DFT results

Crystal	Space group	System	Functional	ΔE relative to the Imm2 ordered structure (40% unlike pairs) [meV per atom]
beryllium mercury zinc selenide (BeHgZn3Se5)	C2	20% unlike-species pairs, Imm2 ordering	HSE06	-1.873
Cd4ZnSe3STe	C2	20% unlike-species pairs, Imm2 ordering	r2SCAN	1.605